DFT results

*CH$_{3}$CO + *O → *CH$_{2}$CO + *OH on Ru(0001) by optB88-vdW//rev-vdW-DF2 (remark: not checked against measurements) => reaction energy for separately adsorbed reactants and products 0.60 eV